{"compound": "bare Ni(111)", "system": "surface Ni atom (bonded to 9 Ni, and to N of the adsorbate; 0.1 Å above the adsorbate-free surface's top heavy atom; one of 3 alike) beside the adsorbed product of the step Ti(NMe2)4 → Ti(NMe2)3* + NMe2*, coverage 1.20 per nm²", "method": "RPBE ΔSCF on r2SCAN+rVV10 geometries", "remark": "its lab check passed, but had no case like this; the product may have lower forms; about the mean of a spin-split line", "core-level Ni 2p3/2 binding-energy shift (relative to the substrate's own line) [eV]": 0.06}
{"compound": "monoclinic HfO2(-111) fluorinated to 18.3 F atoms/nm²", "system": "F atom (bonded to B, and to Hf of the surface) of intact adsorbed BF3, adsorbate coverage of 0.76 per nm²", "method": "HSE06 ΔSCF on r2SCAN+rVV10 geometries", "remark": "its lab check passed, but had no case like this; the surface is metastable, as it has a lower form; a bond of the surface opens", "core-level F 1s binding energy (from the vacuum level of the adsorbate-free surface, calibrated to one measured line) [eV]": 693.40}